* gaseous Sc(OMe)3, name: trimethoxoscandium: CCSD(T)//ωB97X-D3(BJ) (remark: not checked against measurements) IP_vert 9.55 eV, adiabatic IP 9.07 eV, adiabatic electron affinity EA_ad 0.28 eV, first VDE of the corresponding monoanion 0.51 eV
* gaseous Si(OMe)3(acac), name: (acetylacetonato)trimethoxysilane: PBE0-D3(BJ)//ωB97X-D3(BJ) (remark: not checked against measurements) IP_vert 8.61 eV, adiabatic IP 7.89 eV, EA_vert 0.27 eV, adiabatic electron affinity EA_ad 0.88 eV, first VDE of the corresponding monoanion 1.32 eV
* gaseous FeI3, name: iron triiodide: r2SCAN-D4//ωB97X-D3(BJ) (remark: not checked against measurements; this method's vertical and adiabatic electronic energies are in an impossible order, so at least one is poor) IP_vert 8.89 eV, adiabatic ionization energy (rearranged cation) 9.55 eV
* gaseous (SiCl3)2O, name: hexachlorodisiloxane: CCSD(T)//ωB97X-D3(BJ) IP_vert 12.01 eV, adiabatic IP 11.04 eV, adiabatic electron affinity EA_ad 0.67 eV
* gaseous SbCl2(OSiMe3), name: dichloro(trimethylsiloxo)antimony: CCSD(T)//ωB97X-D3(BJ) (remark: not checked against measurements) IP_vert 10.32 eV, adiabatic IP 9.30 eV, adiabatic electron affinity EA_ad 1.52 eV, first VDE of the corresponding monoanion 3.21 eV
* gaseous YCl3(thf), name: trichloro(tetrahydrofuran)yttrium: B2GP-PLYP-D3(BJ)//ωB97X-D3(BJ) (remark: not checked against measurements) IP_vert 10.58 eV, adiabatic IP 9.67 eV, adiabatic electron affinity EA_ad 0.32 eV, first VDE of the corresponding monoanion 1.10 eV
* gaseous V(tBu)Cl3, name: (tert-butyl)trichlorovanadium: B2GP-PLYP-D3(BJ)//ωB97X-D3(BJ) (remark: not checked against measurements; spin-contaminated; this method's vertical and adiabatic electronic energies are in an impossible order, so at least one is poor) IP_vert 7.67 eV, adiabatic ionization energy (rearranged cation) 7.90 eV
* gaseous Fe(C2Me2)(CO)4, name: (2-butyne)tetracarbonyliron: ωB97M-V//ωB97X-D3(BJ) (remark: not checked against measurements; the double hybrid and the other functionals disagree) IP_vert 7.68 eV, adiabatic IP 6.70 eV, adiabatic EA (anion relaxes to weakly associated fragments) 1.05 eV
* gaseous AlCl2(NHtBu), name: (tert-butylamido)dichloroaluminium: CCSD(T)//ωB97X-D3(BJ) IP_vert 9.34 eV
* gaseous As(iPr)3, name: triisopropylarsine: ωB97M-V//ωB97X-D3(BJ) IP_vert 7.95 eV, adiabatic IP 7.37 eV
* gaseous NbCl5(thf), name: pentachloro(tetrahydrofuran)niobium: r2SCAN-D4//ωB97X-D3(BJ) (remark: not checked against measurements) IP_vert 9.60 eV, adiabatic IP 9.20 eV, EA_vert 2.18 eV, adiabatic electron affinity EA_ad 2.59 eV, first VDE of the corresponding monoanion 2.70 eV
* gaseous TeF6, name: tellurium hexafluoride: CCSD(T)//ωB97X-D3(BJ) (remark: not checked against measurements; a large triples correction) IP_vert 16.12 eV
* gaseous Ti(CF3)4, name: tetrakis(trifluoromethyl)titanium: ωB97M-V//ωB97X-D3(BJ) (remark: not checked against measurements; probably too low, as the hole spreads too widely) IP_vert 11.62 eV
* gaseous Mo(CO)5(SMe2), name: pentacarbonyl(dimethyl sulfide)molybdenum: r2SCAN-D4//ωB97X-D3(BJ) (remark: not checked against measurements) IP_vert 7.81 eV, adiabatic IP 7.60 eV, EA_vert 0.43 eV, adiabatic EA (anion relaxes to weakly associated fragments) 1.00 eV, anion VDE (anion is a weakly bound complex of fragments) 2.40 eV
* gaseous SiF3(hmds), name: (bis(trimethylsilyl)amino)trifluorosilane: ωB97M-V//ωB97X-D3(BJ) (remark: not checked against measurements) IP_vert 9.60 eV, adiabatic IP 9.02 eV
* gaseous MgCp(CF3), name: (cyclopentadienyl)(trifluoromethyl)magnesium: B2GP-PLYP-D3(BJ)//ωB97X-D3(BJ) (remark: not checked against measurements) IP_vert 9.44 eV, adiabatic IP 8.96 eV, adiabatic electron affinity EA_ad 0.43 eV, first VDE of the corresponding monoanion 1.21 eV
* gaseous TiCl3(O2CH), name: trichloro(formato)titanium: CCSD(T)//ωB97X-D3(BJ) (remark: not checked against measurements) IP_vert 11.42 eV, adiabatic ionization energy (rearranged cation) 10.80 eV
* gaseous Te(NHMe)(NEtMe), name: (ethylmethylamido)(methylamido)tellurium: CCSD(T)//ωB97X-D3(BJ) (remark: not checked against measurements) IP_vert 7.93 eV, adiabatic electron affinity EA_ad 0.35 eV, first VDE of the corresponding monoanion 1.48 eV
* gaseous GeMe3(CF3), name: trimethyl(trifluoromethyl)germane: ωB97M-V//ωB97X-D3(BJ) (remark: not checked against measurements; probably too low, as the hole spreads too widely) IP_vert 10.78 eV
* gaseous ZnCl2(SMe2), name: dichloro(dimethyl sulfide)zinc: CCSD(T)//ωB97X-D3(BJ) (remark: not checked against measurements) IP_vert 10.08 eV, IE_ad (cation made up of loosely associated fragments) 9.05 eV, adiabatic electron affinity EA_ad 0.62 eV, first VDE of the corresponding monoanion 1.86 eV
* gaseous RuHCl3, name: trichlorohydridoruthenium: CCSD(T)//ωB97X-D3(BJ) (remark: not checked against measurements; a ground state's spin is unsure; this method's vertical and adiabatic electronic energies are in an impossible order, so at least one is poor) IP_vert 9.49 eV, adiabatic ionization energy (rearranged cation) 9.57 eV
* gaseous Co(CO)2(NO)(OH2), name: aquadicarbonyl(nitrosyl)cobalt: CCSD(T)//ωB97X-D3(BJ) (remark: not checked against measurements) IP_vert 7.58 eV, adiabatic IP 7.06 eV, EA_vert 0.39 eV, adiabatic EA (anion relaxes to weakly associated fragments) 1.59 eV, anion VDE (anion is a weakly bound complex of fragments) 2.73 eV
* gaseous SbCl2(NiPr2), name: dichloro(diisopropylamido)antimony: r2SCAN-D4//ωB97X-D3(BJ) (remark: not checked against measurements) IP_vert 7.99 eV, adiabatic electron affinity EA_ad 1.43 eV, first VDE of the corresponding monoanion 2.95 eV
* gaseous As(NH2)(OtBu)2, name: aminobis(tert-butoxy)arsine: ωB97M-V//ωB97X-D3(BJ) (remark: not checked against measurements) IP_vert 8.77 eV, adiabatic IP 8.16 eV
* gaseous SiMe3(tBu), name: (tert-butyl)trimethylsilane: CCSD(T)//ωB97X-D3(BJ) (remark: not checked against measurements) IP_vert 9.41 eV, adiabatic IP 8.41 eV
* gaseous CrCp(CO)2(NO), name: dicarbonyl(cyclopentadienyl)(nitrosyl)chromium: PBE0-D3(BJ)//ωB97X-D3(BJ) (remark: not checked against measurements; the double hybrid and the other functionals disagree) IP_vert 7.57 eV, adiabatic IP 7.30 eV, adiabatic electron affinity EA_ad 0.79 eV
* gaseous Zr(NMe2)3(SMe), name: tris(dimethylamido)(methanethiolato)zirconium: r2SCAN-D4//ωB97X-D3(BJ) (remark: not checked against measurements) IP_vert 7.10 eV, adiabatic IP 6.79 eV, adiabatic electron affinity EA_ad 0.03 eV, first VDE of the corresponding monoanion 0.47 eV
* gaseous ZrCl2(OiPr), name: dichloro(isopropoxo)zirconium: CCSD(T)//ωB97X-D3(BJ) (remark: not checked against measurements) IP_vert 7.25 eV, adiabatic IP 7.01 eV, EA_vert 0.94 eV, adiabatic electron affinity EA_ad 1.02 eV, first VDE of the corresponding monoanion 1.08 eV
* gaseous PtF(acac), name: (acetylacetonato)fluoroplatinum: B2GP-PLYP-D3(BJ)//ωB97X-D3(BJ) (remark: not checked against measurements) IP_vert 8.65 eV, adiabatic IP 8.41 eV, EA_vert 1.50 eV, adiabatic electron affinity EA_ad 1.91 eV, first VDE of the corresponding monoanion 2.61 eV
* gaseous Ge(hmds)(OH), name: (bis(trimethylsilyl)amido)(hydroxo)germanium: ωB97M-V//ωB97X-D3(BJ) (remark: not checked against measurements) IP_vert 8.82 eV, adiabatic IP 8.07 eV, adiabatic electron affinity EA_ad 0.44 eV, first VDE of the corresponding monoanion 1.02 eV
* gaseous SeCl(OSiMe3), name: chloro(trimethylsiloxo)selenium: ωB97M-V//ωB97X-D3(BJ) (remark: not checked against measurements) IP_vert 8.65 eV, adiabatic IP 8.18 eV, EA_vert 0.07 eV, adiabatic electron affinity EA_ad 1.82 eV, first VDE of the corresponding monoanion 3.62 eV
* gaseous ZnMe2(NCMe), name: (acetonitrile)dimethylzinc: CCSD(T)//ωB97X-D3(BJ) (remark: not checked against measurements) IP_vert 8.57 eV, adiabatic IP 7.59 eV